Simulation summary

[rev-vdW-DF2] α-cristobalite SiO2(101) slab bearing 4.9 single silanols (≡Si-OH) per square nanometer of surface, band of the rock of CH3 bonded to N (mixed with the antisymmetric N-C stretch of CH3 bonded to N; the 3rd highest in wavenumber of 3 such; 6 modes per cell) at the reacting site after the step Ge-O-H* + Hf(NMe2)4 → Ge-O-Hf(NMe2)3* + HNMe2 (earlier: GeCl4 binds at O-H and loses Cl as HCl, then H2O replaces the grafted group's Cl with OH, releasing HCl (three times)), 1.6 nm² cell (remark: such values missed their lab check in r2SCAN+rVV10; the product may have lower forms): intensity-weighted average harmonic wavenumber = 1046 1/cm
[RPBE] a single W adatom at a B step (with a triangular microfacet) of Pd(111) (remark: the same calculation in r2SCAN+rVV10 missed its lab check on barriers; the adatom is metastable, as it's lower once it enters or rearranges the surface; it may sink or react before it hops; the slab's magnetism may be an artefact): step-edge diffusion barrier (hopping along the step's foot) = 0.146 eV
[ωB97M-V//ωB97X-D3(BJ)] dissociative electron attachment to gas-phase Y(OAc)3 forming OAc⁻ and Y(OAc)2 (remark: not checked against measurements): thermodynamic threshold energy at 0 K = 3.03 eV
[rev-vdW-DF2] surface reaction CHCHCHCHCCHCH* + O* ⟶ CHCHCCHCHCHC* + OH* on the Rh(100) slab (remark: not checked against measurements): surface reaction energy ΔE, each adsorbate in its own cell = -0.20 eV
[r2SCAN+rVV10//rev-vdW-DF2] N2(ads) on CH2CHCH2-precovered Mo(110) with a CH2CHCH2 areal density of 2.7 × 10^14 cm⁻², 1.12 nm² cell (remark: the same calculation in rev-vdW-DF2 missed its lab check on clean surfaces): chemisorption or physisorption energy (negative if bound) = -1.90 eV, change in E_ads with respect to the pristine surface (positive = less strongly bound) = -0.10 eV
[BEEF-vdW on rescaled rev-vdW-DF2 geometries] substitutional Co impurity at a lattice site 3.0 Å beneath the (10-10) surface of Ru (remark: the same calculation in rev-vdW-DF2 missed its lab check on pure metals; its moment differs between functionals, so its structure may too; a lower magnetic state may have been missed; reference state: its moment differs between functionals, so its structure may too; reference state: a lower magnetic state may have been missed): ΔE_seg (this site minus the equivalent site at 4.6 Å depth) = 0.08 eV
[rev-vdW-DF2] decomposition of surface-bound CH3Br to surface-bound CH3 and bromine adatom on W(110): C–Br distance in the transition state, breaking bond = 2.53 Å, imaginary frequency of the transition state (magnitude, rigid slab) = 170 1/cm, Q_ads^TS (Bader, net) = -0.40 e, zero-point vibrational energy correction to the forward reaction barrier = -0.08 eV
[a collision-limit estimate on ωB97M(2)//PBE0-D3(BJ)] gas-phase reaction Ti(OMe)3(OSiMe3) → Ti(OMe)3 + OSiMe3 (remark: not checked against measurements): log10 of the upper-bound first-order rate constant (s⁻¹) in the high-pressure limit at 200 °C = -32.3, log10 of the upper-bound first-order rate constant (s⁻¹) in the high-pressure limit at 300 °C = -23.2, log10 of the upper-bound first-order rate constant (s⁻¹) in the high-pressure limit at 400 °C = -16.7